r²SCAN gives MgNb2O6 (space group C2/m) a shortest distance from Nb to another atom of 1.801 Å.